DFT results

* amorphous InGaZnO4 of low density (4.75 g/cm³), O atom (bonded to 1 In and 2 Zn; 2.90 Å from the defect) at an O vacancy holding one H (charge -1; as H on metal; the missing O was bonded to 1 Ga and 3 Zn; nearest metals Ga at 1.7 Å, Zn at 1.8 Å, Zn at 2.1 Å, Ga at 3.7 Å and In at 3.7 Å): DFT-r2SCAN (remark: such values missed their lab check; a learned potential made the glass; it may ionize in a larger cell; metals trap two of the electrons, and in HSE06 such forms are almost never as stable as charge +1) C_Q (e²qQ/h) of ¹⁷O 4.90 MHz, asymmetry parameter of the nuclear quadrupole interaction 0.69